DFT results

W_Ti at the (113) twin boundary in C54 TiSi$_2$ (one solute atom per 0.72 nm², with a the shortest axis and c the longest) was studied in PBEsol (remark: not checked against measurements), where its segregation energy at the most stable site, relative to a substitutional site in bulk TiSi$_2$ (negative = favorable segregation) equals 0.06 eV.